compound; space group; case; experiment; functional; remark; result
MoAu₅; P2/m; +0.8% biaxial strain in the (001) plane; -; DFT (PBEsol); -; "longest Mo bond length in the first coordination shell 2.962 Å; lattice strain perpendicular to the (001) planes -1.284 %"
BaHfS3; R-3; -; -; HSE12; -; "absorption edge at α = 10 μm⁻¹ 4.010 eV; 589 nm reflectivity 17.57 %; optical constant n at 589 nm 2.443; extinction coefficient κ (λ = 589 nm) 0.000; optical constant n at 193 nm 2.528; extinction coefficient κ (λ = 193 nm) 0.953"
Mg₄SnSiO₈; P3m1; -; -; DFT (r2SCAN); -; average electron effective mass 0.45 mₑ
Ca₄SSe₃; Cmmm; -; -; DFT (r2SCAN); -; K0 54 GPa
V₅Te₄; I4/m; at 1.5 GPa; -; PET-OMat-S (machine-learned potential); -; mean atomic volume 20.2 Å3/atom
Mg₆Rh₂Pt; P-3m1; -2% biaxial strain in the (0001) plane; -; DFT (PBEsol); -; "589 nm reflectivity 54.60 %; optical constant n at 589 nm 2.331; extinction coefficient κ (λ = 589 nm) 3.073; optical constant n at 193 nm 0.949; extinction coefficient κ (λ = 193 nm) 1.597"
alpha-Sr2VO4; I4/mmm; +1.5% biaxial strain in the (001) plane, other dimensions held; -; DFT (PBEsol); -; "density of states within about 0.2 eV of the Fermi energy 0.379 states/eV per atom; spin polarization near the Fermi level 84.60 %; maximum spin magnetic moment on a single atom 0.760 μB; energy difference ΔE with respect to the unstrained lattice 5.776 meV/atom; avg. in-plane stress (+ = tension) 4.681 GPa"
ZnAs₂; Pa-3; -; -; PBEsol+D3(BJ); -; density of states within about 0.4 eV of the Fermi energy 0.523 states/eV per atom
COSe; R3m; -; -; HSE06+D3; -; average electron effective mass 1.39 mₑ
La₄PdAg₃; Pmm2; -0.75% biaxial strain in the (001) plane; -; TASK; -; density of states within about 0.2 eV of the Fermi energy 0.738 states/eV per atom
Pt2Ni3TiAl6; Amm2; +1.5% uniaxial strain along [100]; -; SevenNet-0 (machine-learned potential); doubtful: it relaxed to a cell whose proportions differ from the given one's by over 8%; "energy difference ΔE with respect to the unstrained lattice 0.707 meV/atom; uniaxial stress (+ tensile, − compressive) 1.028 GPa"
rock-salt LiBr; Fm-3m; -; band gap = 7.6 eV (rock salt, mostly low-temperature values); WC; -; calculated Eg^dir 4.968 eV
ZrMnPt₂; Pmmm; -1% biaxial strain in the (001) plane; -; DFT (PBEsol); not the ground state; "density of states within about 0.4 eV of the Fermi energy 0.848 states/eV per atom; maximum spin magnetic moment on a single atom 2.567 μB; energy difference ΔE with respect to the unstrained lattice 2.301 meV/atom; avg. in-plane stress (+ = tension) -2.419 GPa"
Cu5BiO5; C2/m; -; -; DFT (PBEsol); -; mean atomic volume 11.5 Å3/atom
O3-NaCoO₂; R-3m; -; -; WC; -; hole eff. mass (directional harmonic avg.) 4.375 mₑ
LaGaBi₂; P6/mmm; -; -; MACE-MPA-0 (machine-learned potential); -; E_form -0.56 eV/atom